Simulation summary

TiNb<sub>2</sub>Mo (space group F-43m, #216), spin-orbit: if heavy / anisotropic Eliashberg theory in r2SCAN / superconducting temperature by anisotropic Eliashberg theory in r2SCAN, with any correction for spin-orbit coupling 17.7 K